DFT-PBEsol predicts that arsenopyrite FeAsS (-1% equibiaxial strain in (100)) has a calculated smallest direct gap of 0.942 eV. Measurements on unstrained FeAsS (P21/c) find a band gap of 0.78 eV.
DFT-r2SCAN gives rhombohedral Pt2La3 in R-3 a volume of 27.9 Å³/atom.
PBE+SOC gives orthorhombic GaIn2P3 in Imm2 (ε_[100] = -0.75%, uniaxial) a mean electron effective mass of 0.09 m_e.
HSE06@PBE predicts that a sheet of MoWTe4 (+0.8% in-plane biaxial strain) (remark: doubtful: the k-points may have missed a band edge, or a crossing of bands) has a calculated band gap of 1.44 eV.
PET-OMat-S+D3(BJ) (machine-learned potential) gives trigonal MoWS2Se2 in P3m1 (-1% equibiaxial strain in (0001)) an energy relative to the unstrained cell of 2.833 meV/atom and a mean in-plane stress, positive in tension of -2.482 GPa.
DFT (LDA) predicts that orthorhombic SnSi3CGe3 in Pmm2 (remark: doubtful: it includes the strain energy of another functional's geometry) has a formation energy of 0.20 eV/atom.
rev-vdW-DF2 gives rhombohedral MoTiNa2O6 in R3 (-1.5% equibiaxial strain in (0001)) (remark: doubtful) a hole mass (harmonic mean over directions) of 2.441 m_e.
LAK predicts that rhombohedral ZrSSe in R3m (remark: doubtful: it includes the strain energy of another functional's geometry) has a formation energy of -1.43 eV/atom.